First-principles data

Compound & Space group & System & Theory & Result \\
\hline
FeMnMo$_{2}$ & No. 123 & - & MACE-MPA-0 (machine-learned potential) & isotropic shear modulus μ (Hill approximation) 55.20 GPa; Hill-averaged Young's modulus 151.2 GPa; elastic stiffness coefficient c$_{11}$ 223.8 GPa; elastic stiffness coefficient c$_{12}$ 182.5 GPa; elastic stiffness coefficient c$_{13}$ 170.4 GPa; elastic stiffness coefficient c$_{33}$ 242.2 GPa \\
InAlPSb & Pmm2 & +2.25% uniaxial strain along [100] & HSE06@PBE & calculated E$_{g}$ (direct) 0.990 eV \\
dihafnium silicide & No. 166 & on the lattice of Ti2Si & rev-vdW-DF2 & elastic stiffness coefficient c$_{33}$ 239.6 GPa; elastic stiffness coefficient c$_{44}$ 137.4 GPa \\
Al$_{2}$As$_{3}$In & No. 156 & - & revPBE+D3 & volume 25.1 Å³/atom \\